Computed values

ZrB2 [P6/mmm], Pd atom occupying a Zr lattice site (Pd_Zr); RPBE on r2SCAN geometries (remark: not checked against measurements; may not be converged with the cell's size); defect formation energy of dissolved Pd, chemical potentials fixed by bulk Pd and bulk Zr 4.80 eV
baddeleyite (ZrO2), H atom occupying an O lattice site (H_O), 4e site, 3 Zr + 1 O neighbors, mean distance 2.21 Å; DFT-HSE06 (remark: a charge may not be stable; the host's gap may be too narrow; this method missed its lab check); (-/0) CTL below the CBM 0.17 eV
tetragonal perovskite TiBaO3, Pt atom occupying a Ba lattice site (Pt_Ba); DFT-r2SCAN (remark: the perfect host is probably unstable at 0 K); nearest-neighbour distance d_NN of Pt (neighbour: O), charge +6 1.94 Å; Pt displacement from the ideal lattice site, charge state +6 0.88 Å; nearest-neighbour distance d_NN of Pt (neighbour: O), charge +5 1.95 Å; Pt displacement from the ideal lattice site, charge state +5 0.87 Å; nearest-neighbour distance d_NN of Pt (neighbour: O), charge +1 1.94 Å; Pt displacement from the ideal lattice site, charge state +1 1.45 Å
LiF (100) surface, ligand transfer F* + GaCl3 → Cl* + GaFCl2, which hands Cl to a top Li atom (originally bonded to 5 F), periodic surface cell, 1.18 nm² in area; r2SCAN+rVV10 (remark: the product has a lower form); Cl-Li distance of the newly formed bond in the product 2.32 Å
Ta(110) surface, no adsorbates or surface termination groups, reaction Ti(NMe2)3* → Ti(NMe2)2* + NMe2* (further dissociation; following Ti(NMe2)4 → Ti(NMe2)3* + NMe2*; the grafted Ti is bonded to three Ta of the surface), slab model with a 1.23 nm² lateral cell; r2SCAN+rVV10 (remark: not checked against measurements; a structure isn't fully relaxed; the starting surface has a lower form); activation energy 0.67 eV; backward reaction barrier 0.06 eV
OH-terminated m-HfO2(-111) (terminal OH: 2.3 nm⁻², bridging OH: 2.3 nm⁻²), C atom (bonded to N and 3 C) of intact adsorbed tBuNH2, at a coverage of 0.76/nm²; r2SCAN+rVV10; r(C-N) 1.50 Å; smallest bonded C–C distance 1.52 Å; largest bond length d(C–C) 1.53 Å; Δz above the uppermost heavy atom of the adsorbate-free surface 1.8 Å
the reaction CH3OH* + F* → CH3O* + HF* on Ru(0001) precovered with 11.8 F per nm², 1.02 nm² cell; r2SCAN+rVV10//rev-vdW-DF2 (remark: the same calculation in rev-vdW-DF2 missed its lab check on clean surfaces' barriers; only an estimate, as no saddle converged); reaction barrier referenced to the separately adsorbed reactants 0.67 eV
N2H4* → NH2NH* + H* on Ir(111) precovered with 7.8 CO/nm², slab area 1.03 × 10⁻¹⁴ cm² per cell; harmonic transition-state theory on r2SCAN+rVV10//rev-vdW-DF2 (remark: the same calculation in rev-vdW-DF2 missed its lab check on clean surfaces' barriers; the layer rearranges into a higher form than its reference, and a lower one may exist); log10 k_f(200 °C) in s⁻¹ 5.8; log10 k_f(300 °C) in s⁻¹ 7.1; log10 k_f(400 °C) in s⁻¹ 8.0; log10 of the site-normalized backward rate constant in s⁻¹ at unit coverages, 300 °C 4.8
F-covered Si(100)-p(2×1) with all dimers doubly occupied (one F per dimer Si), N atom (in C2H6N; bonded to 2 C, and to Si of the surface) of reacted Ti(NMe2)4 (split into C6H18FN3Ti (with F from the slab, with no bond to the surface) and C2H6N (on Si)), at a coverage of 0.85/nm²; PBEsol ΔSCF on r2SCAN+rVV10 geometries (remark: not checked against measurements; other products may be lower); N 1s core-level shift (CLS) referenced to N bonded to 2 C and Ti in a free Ti(NMe2)4 molecule 1.30 eV
polar orthorhombic (Pca21) Hf0.5Zr0.5O2 with La on 6.25% of the cation sites and H on 3.12% of the anion sites, stress-free, one quasi-random Hf15Zr15La2O62H2 cell; r2SCAN+rVV10; effective coordination number of La 7.0; mean bond length of lanthanum atoms 2.371 Å; effective coordination number of Hf 6.8; mean bond length of hafnium atoms 2.132 Å; effective coordination number of Zr 6.7; mean bond length of zirconium atoms 2.143 Å
reaction MoH2Cp2* → MoH2(Cp)* + (Cp)* on Mo(110) precovered with 10.3 CO per nm², slab area 1.75 × 10⁻¹⁴ cm² per cell; RPBE//rev-vdW-DF2 (remark: the saddle has no imaginary mode on a rigid slab; any barrier to entering the layer is left out); transition-state energy relative to the gas-phase reactant 2.88 eV
amorphous Ga-Zn mixed oxide with a molar Ga-to-Zn ratio of 1:5, O atom (bonded to 4 Zn; 3.46 Å from the defect) at an O vacancy (charge +2; the missing O was bonded to 4 Zn; nearest metals Zn at 2.1 Å, Zn at 2.6 Å, Zn at 2.7 Å, Zn at 2.8 Å and Zn at 3.4 Å); HSE06 on r2SCAN geometries (remark: such values missed their lab check; a learned potential made the glass); ¹⁷O QCC (C_Q) -2.13 MHz
Mn at the Σ3 (112)[1-10] symmetric tilt grain boundary in fcc Rh, substituting for Rh, 2.83 solute atoms per nm²; r2SCAN + Landauer transport (remark: this method missed its lab check on pure metals' clean boundaries; the solute hardly binds there; the solute's site lies off the boundary plane; what a magnetic solute adds depends strongly on the functional; may not be converged); spin-resolved specific resistance (spin up) 0.913 fΩ m²; spin-down areal resistance 1.00 fΩ m²
a-In–Ga–Zn–O with cation ratio In:Ga:Zn = 5:1:3, Zn atom (bonded to 4 O and 1 H; to 4 O without the defect; 2.03 Å from the defect) at two interstitial H from a split H2 (charge 0; as one H on metal and a hydroxyl; the metals nearest to either H are Zn at 1.7 Å, Zn at 2.0 Å, In at 2.5 Å, In at 2.6 Å and In at 2.6 Å); HSE06 on r2SCAN geometries (remark: such values missed their lab check; a learned potential made the glass); C_Q(⁶⁷Zn) 14.6 MHz
MgO, B atom occupying a Mg lattice site paired with a Sc atom occupying a Mg lattice site (B_Mg–Sc_Mg), charge +2, Cs symmetry, local vibrational mode: the 4th highest of 4; DFT-r2SCAN (remark: its lab check passed, but had no case like this); ¹¹B→¹⁰B isotope shift of the harmonic frequency for the defect's B atom 21.2 cm-1
amorphous In-Zn mixed oxide with a molar In-to-Zn ratio of 1:1, In atom (bonded to 5 O; 3.80 Å from the defect) at an O vacancy with one H 3.4 Å away (charge -1; as H on metal; the missing O was bonded to 3 In and 1 Zn; the metals nearest to the vacant site are Zn at 1.6 Å, In at 1.9 Å, In at 1.9 Å, In at 2.8 Å and In at 3.4 Å); DFT-r2SCAN (remark: such values missed their lab check, which had only other elements; a learned potential made the glass; it may ionize in a larger cell; metals trap two of the electrons, and in HSE06 such forms are almost never as stable as charge +1); ¹¹⁵In quadrupole coupling C_Q (eQV_zz/h) -193 MHz; EFG tensor asymmetry 0.47
a-In–Ga–Zn–O with cation ratio In:Ga:Zn = 1:4:1, O atom (bonded to 2 Ga and 1 Zn; 2.93 Å from the defect) at an O vacancy holding two H (charge 0; as two H on metals; the missing O was bonded to 3 Ga; nearest metals Ga at 2.1 Å, Ga at 2.3 Å, Ga at 2.9 Å, Zn at 3.0 Å and Ga at 3.2 Å); LAK on r2SCAN geometries (remark: such values missed their lab check; a learned potential made the glass; includes a lasting rearrangement of the glass; the sign means little, as η is near 1); ¹⁷O QCC (C_Q) 3.25 MHz
aqueous cleavage of the Si-H bond in SiH(NH2)2-H (cluster model of H-rich nitride or polysilazane) by OH⁻, 3 additional explicit water molecules, 1 M etchant, associative mechanism; ωB97M-V/SMD//B3LYP-D4 (remark: this method missed its lab check); ΔE‡_elec(gas) contribution to ΔG‡ (25 °C) -43.0 kJ mol⁻¹; continuum solvation contribution to the Gibbs energy of activation at 25 °C 26.4 kJ mol⁻¹; ΔZPE‡ at 25 °C 16.2 kJ mol⁻¹; thermal enthalpy term in the activation free energy at 25 °C -8.0 kJ mol⁻¹; −TΔS‡ at 25 °C 66.4 kJ mol⁻¹
amorphous In-Zn mixed oxide with a molar In-to-Zn ratio of 1:5, Zn atom (bonded to 4 O; 3.78 Å from the defect) at an O vacancy (charge +2; the missing O was bonded to 4 Zn; nearest metals Zn at 1.9 Å, Zn at 1.9 Å, Zn at 2.1 Å, Zn at 2.3 Å and Zn at 3.4 Å); DFT-r2SCAN (remark: such values missed their lab check; a learned potential made the glass; includes a lasting rearrangement of the glass); C_Q(⁶⁷Zn) 19.9 MHz; EFG tensor asymmetry 0.68
bare GeO2 rutile (110), etch step F2(g) → F (on 1 Ge) + F (on 1 O) (F2 breaking its F-F bond), simulation box with 1.07 nm² in-plane area; r2SCAN+rVV10 (remark: sensitive to the slab's thickness; charges from the smooth valence density); summed Bader partial charge of the atoms supplied by the gas (after reaction, before product desorption) -0.83 e
AlH(CH3)2 on Al-terminated Al3Ti(110) with a preadsorbed N(CH3)2 density of 3.6 × 10¹⁴ cm⁻², slab area 1.4 × 10⁻¹⁴ cm² per cell; RPBE//rev-vdW-DF2 (remark: the same calculation in rev-vdW-DF2 missed its lab check on clean surfaces; the layer rearranges into a higher form than its reference, and a lower one may exist; an adsorbed state may be short-lived; it may split as it lands; it binds differently on the clean surface); adsorption energy relative to that on the clean surface (positive = destabilized) 0.82 eV
ZnO, Pd atom occupying a Zn lattice site (Pd_Zn), charge 0, spin 1, about Cs symmetry, nucleus: Zn with 4 O at 1.96 to 1.98 Å, 3.16 Å from the atom with the most spin, mean of 2 alike; r2SCAN on HSE06 geometries; zinc-67 nuclear quadrupole coupling constant (NQCC) -4.10 MHz; integrated spin magnetization in the atom's Voronoi volume 0.008 electrons
monoclinic Ga2O3, Ge atom occupying a Ga lattice site paired with a Zn atom occupying a Ga lattice site (Ge_Ga–Zn_Ga), minimum-energy configuration at every charge state; DD-r2SCAN (remark: not checked against measurements); (0/+) CTL above the VBM 1.43 eV; pressure coefficient of the (+1/0) charge transition level with respect to the valence band edge -11 meV/GPa; d[E_C − ε(+1/0)]/dP 55 meV/GPa
ZrO2 (polar orthorhombic, No. 29) doped with Ga and V on 9.38% and 9.38% of the cation sites respectively, no applied stress, random alloy modelled by one Zr26Ga3V3O64 SQS, single-domain, axis convention: 1 the longest axis, 3 parallel to P on the fluorite-referenced branch; r2SCAN+rVV10 (remark: not checked against measurements; the polar phase is strongly distorted); piezoelectric strain constant d33 0.3 pm/V; piezoelectric strain constant d31 -9.1 pm/V; piezoelectric strain constant d32 -2.9 pm/V; piezoelectric strain constant d15 -10.1 pm/V; piezoelectric strain constant d24 12.3 pm/V; thin-film piezoelectric coefficient d33,f along c, substrate-clamped -2.87 pm/V
α-quartz SiO2 [P3221], Hf on Si's site next to interstitial Cu, charge +2, spin 1/2, about C1 symmetry, nucleus: Cu with 4 O at 1.89 to 2.24 Å, part of the defect and with the most spin; r2SCAN on HSE06 geometries (remark: transition-metal guests' couplings missed their lab check; the orbital term is left out, and may be large); dipolar ⁶³Cu hyperfine coupling A_dip (A∥ = A_iso + 2A_dip) 246 MHz
vacuum-separated Hf0.5Zr0.5O2 (112) slab containing 8 cation planes and constructed from the tetragonal structure (space group P42/nmc), indexed with a = 3.6 Å, b = 3.6 Å, c = 5.2 Å, alternating Hf/Zr layers, coverage of 1 NH3 per 37 Å² surface cell on each side; r2SCAN on r2SCAN+rVV10 geometries (remark: not checked against measurements; it may have no barrier to the lower form; rough, as the bare film leaves this phase; only metastable); energy of adsorption on the initially bare film, per NH3 (negative when energetically favoured) -1.195 eV
monoclinic HfO2(001) on amorphous SiO2, O atom (bonded to 2 Si at 1.62 to 1.64 Å with an angle of 146°; 1.8 Å from the defect's centre; 2.6 Å into the amorphous SiO2 from the interface) at interstitial H (charge +1; 1.7 Å into the amorphous SiO2 from the interface) in a stack; PBEsol ΔSCF on HSE06 geometries (remark: atoms' shifts narrowly missed their lab check; one small model of the interface); defect-induced shift in the O 1s binding energy of the same atom 0.81 eV; initial-state O 1s binding energy shift relative to the same atom in the defect-free structure 0.98 eV; contribution of final-state screening to the oxygen 1s XPS shift compared with the same atom without the defect -0.17 eV
GaN:Ti (P63mc, [Ti] = 1.2×10²¹ cm⁻³, 2.78% of Ga sites), periodic array of neutral dopants, at the undoped r2SCAN lattice, site symmetry m; DFT-r2SCAN (remark: not checked against measurements; another form is close in energy, and other methods may prefer it; dopant states pin the Fermi level, so the carrier count is an estimate); Δ_SOC(E_F − E_C) for the undoped host with rigid bands at the same electron concentration n 0.001 eV
indium-doped Zn2SnO4 (P4122) (In on 3.12% of Zn sites, 7.7 × 10²⁰ In atoms per cm³), charge-neutral periodic doping, site bonded to 6 oxygen atoms, cell fixed to the undoped r2SCAN lattice, dopant site symmetry 2, no spin-orbit interaction; TASK on r2SCAN geometries (remark: the same calculation in HSE06 missed its lab check; another form is close in energy, and other methods may prefer it); calculated energy gap change due to doping, between the band edges of host character -0.070 eV
gaseous ZnMe2(PMe3), name: dimethyl(trimethylphosphine)zinc; binary-encounter-Bethe (BEB) theory on G0W0 levels//ωB97X-D3(BJ) (remark: not checked against measurements); incident electron energy at maximum ionization cross section 75 eV
near-interfacial oxygen vacancy in the SiO2/GaN(1-100) system, 4.5 Å inside amorphous SiO2 from interface 1, site coordinated by 2 Si, Fermi level at the valence band maximum of GaN, relative to O2 molecules; HISS (remark: one site in one model; not checked against measurements); formation energy of the defect with charge q = +1 4.96 eV; formation energy of the defect with charge q = 0 5.72 eV
amorphous Ga-Zn mixed oxide with a molar Ga-to-Zn ratio of 2:1, O atom (bonded to 1 Ga and 2 Zn; 2.85 Å from the defect) at interstitial H (charge +1; as a hydroxyl; nearest metals Zn at 2.4 Å, Ga at 2.4 Å, Ga at 2.5 Å, Zn at 2.6 Å and Ga at 2.7 Å); HSE06 on r2SCAN geometries (remark: such values missed their lab check; a learned potential made the glass; the sign means little, as η is near 1); ¹⁷O QCC (C_Q) 4.45 MHz